Calculated properties

1. alpha-Al2O3 (R-3c, rhombohedral), Mo_Al, energetically preferred configuration in each charge state: DFT-HSE06 (remark: the supercell may bias an open shell's anisotropy; not checked against measurements) rate of change of formation energy with (001) in-plane biaxial tensile strain at charge 0 -241 meV/%, strain coefficient of the formation energy for uniaxial stress along [100], tension positive, charge state q = 0 -85 meV/%
2. HfZrO4 (Pc), Ti on Hf's site next to interstitial H, an ordered alloy, in its lowest form at each charge: DFT-HSE06 (remark: the supercell may bias an open shell's anisotropy; not checked against measurements) rate of change of formation energy with (001) in-plane biaxial tensile strain at charge 0 27 meV/%, strain coefficient of the formation energy for uniaxial stress along [100], tension positive, charge state q = 0 7 meV/%
3. monoclinic HfO2 (P2_1/c, monoclinic), nearest-neighbor C_O–Li_i pair, energetically preferred configuration in each charge state: DFT-HSE06 (remark: the supercell may bias an open shell's anisotropy; not checked against measurements) rate of change of formation energy with (001) in-plane biaxial tensile strain at charge 0 -125 meV/%, strain coefficient of the formation energy for uniaxial stress along [100], tension positive, charge state q = 0 -70 meV/%
4. rocksalt MgO, V_O, energetically preferred configuration in each charge state: DFT-HSE06 (remark: the supercell may bias an open shell's anisotropy; not checked against measurements) change in formation energy per unit tensile biaxial strain in the (001) plane for charge state +1 with the Fermi level at the valence band maximum -36 meV/%, rate of change of formation energy with axial tensile strain, stress applied along [110] only, charge +1, electron chemical potential at the valence band maximum -17 meV/%